Computed values

Ge1 Rh2 Zn1 (1 1 0) surface (P4/mmm), film thickness 4.2 Å by r2SCAN+D3(BJ)-ATM => surface energy 1.68 J/m²
Br2 O1 Rb4 (1 0 0) surface (I4/mmm), film thickness 10.8 Å by PBEsol+D3 (remark: doubtful: it includes the strain energy of another functional's geometry) => surface energy 0.30 J/m²
Rh2 Sc3 (0001) surface (P$\bar{3}$m1), film thickness 5.5 Å by PET-OMat-S (machine-learned potential) => surface energy 0.83 J/m²
Al1 Co1 Cu1 Ir1 (1 1 0) surface (F$\bar{4}$3m), film thickness 8.2 Å by PBEsol => surface energy 2.16 J/m²
Sc6 Se5 (1 1 0) surface (C2/m), film thickness 10.8 Å by r2SCAN+rVV10 (remark: doubtful: it includes the strain energy of another functional's geometry) => surface energy 1.15 J/m²
Ag1 Ga1 Sc1 (10$\bar{1}$0) surface (P$\bar{6}$2m), film thickness 12.8 Å by PBEsol => surface energy 1.53 J/m²
Ba1 Ni2 Si1 (11$\bar{2}$0) surface (R$\bar{3}$m), film thickness 12.0 Å by HISS (remark: doubtful: it includes the strain energy of another functional's geometry) => surface energy 0.98 J/m²
TaAs2 (I4/mmm), (100) surface, 10.2 Å film by PBEsol => surface energy 1.50 J/m²
Co1 Fe2 Ni4 (1 1 0) surface (I4/mmm), film thickness 8.7 Å by r²SCAN => surface energy 2.45 J/m²
Y3C2 (P-3m1), (11-20) surface, 7.2 Å film by HSE06 (remark: doubtful: it includes the strain energy of another functional's geometry) => surface energy 1.44 J/m²
MgSc2Fe (P4/mmm), (110) surface, 6.6 Å film by r²SCAN (remark: doubtful: the cells may be in different spin or electronic states, so their differences needn't come from the stated change) => surface energy 1.60 J/m²
Au1 C2 Si1 V4 (11$\bar{2}$0) surface (P$\bar{6}$m2), film thickness 4.4 Å by PBEsol => surface energy 2.75 J/m²
Ga3 Pt1 Sn2 Y3 (10$\bar{1}$0) surface (P$\bar{6}$2m), film thickness 12.5 Å by PBEsol => surface energy 0.84 J/m²
Mg1 Sr2 Zn1 (1 1 0) surface (Fm$\bar{3}$m), film thickness 5.6 Å by SevenNet-0 (machine-learned potential) => surface energy 0.21 J/m²
Co1 Cu1 La2 O6 (11$\bar{2}$0) surface (R$\bar{3}$), film thickness 10.9 Å by r2SCAN+rVV10 (remark: doubtful: it includes the strain energy of another functional's geometry) => surface energy 1.26 J/m²
Cd6S2Se3Te (P31m), (10-10) surface, 6.4 Å film by PBEsol => surface energy 0.35 J/m²
Ba1 Ge2 Mg1 Pt1 (1 0 0) surface (I$\bar{4}$m2), film thickness 8.8 Å by HSE03 (remark: doubtful: it includes the strain energy of another functional's geometry) => surface energy 0.79 J/m²
As1 Cs1 Zn1 (0 1 0) surface (C2/m), film thickness 10.4 Å by PET-OMat-S (machine-learned potential) => surface energy 0.34 J/m²
V2WSi2 (P4/mbm), (100) surface, 9.7 Å film by r²SCAN => surface energy 2.51 J/m²
Ca1 Mg2 Rh1 (0 1 0) surface (Pnma), film thickness 11.7 Å by HSE06 (remark: doubtful: it includes the strain energy of another functional's geometry) => surface energy 0.82 J/m²
Al1 B1 Cu2 Se4 (1 0 0) surface (I$\bar{4}$), film thickness 13.4 Å by r2SCAN+D3(BJ) (remark: doubtful: it includes the strain energy of another functional's geometry) => surface energy 1.07 J/m²
C5 Hf2 Nb1 Ta2 (0 0 1) surface (I4/mmm), film thickness 11.2 Å by r²SCAN => surface energy 1.75 J/m²
nickel monoboride (0 1 0) surface (Pnma), film thickness 8.9 Å by BEEF-vdW (remark: doubtful: it includes the strain energy of another functional's geometry) => surface energy 2.58 J/m²
HfNb2TiO8 (Cmm2), (100) surface, 10.1 Å film by r²SCAN (remark: doubtful: the cells may differ in a second way, such as a distortion that only some of them made, so their differences needn't come from the stated change) => surface energy 0.81 J/m²
Al5 Mn2 Sc1 (1 0 0) surface (I4/mmm), film thickness 3.9 Å by PET-OMat-S (machine-learned potential) => surface energy 1.54 J/m²
HfPd8Al2 (Immm), (001) surface, 6.1 Å film by HSE06 (remark: doubtful: it includes the strain energy of another functional's geometry) => surface energy 1.50 J/m²
O2 Zr3 (10$\bar{1}$1) surface (R$\bar{3}$c), film thickness 13.8 Å by PBEsol => surface energy 1.87 J/m²
Fe1 Mo1 V2 (1 1 0) surface (Fm$\bar{3}$m), film thickness 6.2 Å by HISS+SOC (remark: doubtful: it includes the strain energy of another functional's geometry) => surface energy 3.50 J/m²
Co2 Cu3 Ni1 (11$\bar{2}$0) surface (P3m1), film thickness 6.2 Å by HSE06 (remark: doubtful: it includes the strain energy of another functional's geometry) => surface energy 1.52 J/m²
Al4 Co2 Ni1 (11$\bar{2}$0) surface (R3m), film thickness 6.8 Å by PBEsol => surface energy 1.89 J/m²
Ge2 Mn1 V1 Zr2 (0 0 1) surface (P$\bar{4}$m2), film thickness 7.1 Å by PET-OMat-S (machine-learned potential) => surface energy 1.51 J/m²
SrLaAuGe (F-43m), (110) surface, 7.9 Å film by r²SCAN => surface energy 0.73 J/m²